Within DFT (r2SCAN), rhombohedral Ni3PdPt3 (R-3) is found to have an average QTAIM atomic volume of Ni of 10.4 Å^3, an average QTAIM atomic volume of Pd of 14.2 Å^3 and an average QTAIM atomic volume of Pt of 16.2 Å^3.
Mo2SBr2 (Cmcm) was studied in r2SCAN+rVV10, where its average QTAIM atomic volume of Mo equals 13.6 Å^3, its average QTAIM atomic volume of S equals 21.2 Å^3 and its average QTAIM atomic volume of Br equals 33.3 Å^3.
Within DFT (r2SCAN), trigonal Hf2Zr3N4 (P-3m1) is found to have an average QTAIM atomic volume of Hf of 10.9 Å^3, an average QTAIM atomic volume of Zr of 15.3 Å^3 and an average QTAIM atomic volume of N of 12.4 Å^3.
Within DFT (r2SCAN), Sr3Zn3In (Cmcm) is found to have an average QTAIM atomic volume of Sr of 22.8 Å^3, an average QTAIM atomic volume of Zn of 30.5 Å^3 and an average QTAIM atomic volume of In of 39.4 Å^3.